Calculated properties

Within mBEEF, rhombohedral Ni1 Si2 Sr1 in R3m (remark: doubtful: it includes the strain energy of another functional's geometry) is found to have a formation energy of -0.43 eV per atom. Within r2SCAN, AlGa3PAs2Sb in P1 is found to have a formation energy of -0.42 eV per atom. Within r2SCAN+SOC, tetragonal Ge1 Ir2 La1 P1 in P4/nmm is found to have a formation energy of -0.96 eV per atom. Within PBEsol, monoclinic Ba1 Ge1 S4 Sr1 in P2_1/m is found to have a formation energy of -1.50 eV per atom. orthorhombic Pt1 S2 Sn1 Te2 in Imm2 was studied in PET-MAD-S 1.6 (machine-learned potential), where its formation energy equals -0.35 eV per atom. monoclinic Ag2 In2 S5 Zn1 in Cm was studied in r2SCAN, where its formation energy equals -0.64 eV per atom. Mg4ScSe5 in I4/mmm was studied in PET-MAD-S 1.6 (machine-learned potential), where its formation energy equals -1.53 eV per atom. Sr2Cu3O5 in Cmmm was studied in r2SCAN, where its formation energy equals -1.68 eV per atom. Within r2SCAN+SOC, monoclinic Ca2 Ga4 La1 Si4 Y1 in C2/m (remark: doubtful: it includes the strain energy of another functional's geometry) is found to have a formation energy of -0.62 eV per atom. Within r2SCAN, Hf6In5Sb in Cmmm is found to have a formation energy of -0.25 eV per atom. orthorhombic Ge1 N4 Sn1 Zn2 in Pmn2_1 was studied in PET-OMAD-S (machine-learned potential), where its formation energy equals -0.20 eV per atom. Within PBEsol, monoclinic Ag4 Ba3 Sn2 in C2/m is found to have a formation energy of -0.38 eV per atom. triclinic Au4 In1 Si1 in P-1 was studied in PBEsol, where its formation energy equals -0.06 eV per atom. Within LDA, hexagonal Ir1 Rh1 Si2 Zn4 in P-6m2 (remark: doubtful: it includes the strain energy of another functional's geometry) is found to have a formation energy of -0.39 eV per atom. Within PBEsol, orthorhombic Ir1 Ta4 W3 in Pmmm is found to have a formation energy of -0.24 eV per atom. orthorhombic Hg1 Se1 Te1 Zn1 in Pmn2_1 was studied in PET-OMat-S (machine-learned potential), where its formation energy equals -0.37 eV per atom. Within HSE06, NbNiSi2 in P4/nmm (remark: doubtful: it includes the strain energy of another functional's geometry) is found to have a formation energy of -0.65 eV per atom. MnP-type NiGe was studied in r2SCAN+rVV10 (remark: doubtful: it includes the strain energy of another functional's geometry), where its formation energy equals -0.31 eV per atom. BaZnSe2 in Pnma was studied in PET-MAD-S 1.6 (machine-learned potential), where its formation energy equals -1.59 eV per atom. cubic Al2 C1 Ta3 in P4_132 was studied in SCAN (remark: doubtful: it includes the strain energy of another functional's geometry), where its formation energy equals -0.48 eV per atom. Within r2SCAN+D3(BJ), orthorhombic Al2 Bi1 La1 O6 in Imm2 is found to have a formation energy of -2.99 eV per atom. Within r2SCAN+D3(BJ), an ultrathin sheet of orthorhombic Cl1 O1 Sc1 in Pmmn (1 layer) is found to have a formation energy of -3.29 eV per atom. monoclinic H2 S3 Se1 V2 in Pm was studied in RPA@r2SCAN, where its formation energy equals -0.66 eV per atom. An ultrathin sheet of trigonal Pd1 Pt2 Se6 in P-31m (1 layer) was studied in PBEsol (remark: doubtful: it includes the strain energy of another functional's geometry), where its formation energy equals -0.31 eV per atom. Within MACE-MPA-0 (machine-learned potential), tetragonal Al2 Hf1 Ti2 in P4/mbm is found to have a formation energy of -0.32 eV per atom. Within LDA, rhombohedral Cr1 N5 Ti4 in R-3m (remark: doubtful: it includes the strain energy of another functional's geometry) is found to have a formation energy of -1.85 eV per atom. monoclinic Pb5 S2 Se1 Sn1 Te3 in Pm was studied in HSE06, where its formation energy equals -0.45 eV per atom. tetragonal Ga2 Ge1 Se1 in I-42d was studied in HSE06, where its formation energy equals -0.35 eV per atom. Within r2SCAN, tetragonal Ag1 Au3 La2 Y6 in I4mm is found to have a formation energy of -0.52 eV per atom. Within PET-OMAD-S (machine-learned potential), YScTa2Ir4Sb2P2 in Pm is found to have a formation energy of -0.69 eV per atom. Within MS1, orthorhombic As1 Ba2 Hg1 P1 in Cmc2_1 (remark: doubtful: it includes the strain energy of another functional's geometry) is found to have a formation energy of -0.98 eV per atom. Within mBEEF, Cu2ZrS3 in C2/m (remark: doubtful: it includes the strain energy of another functional's geometry) is found to have a formation energy of -0.97 eV per atom.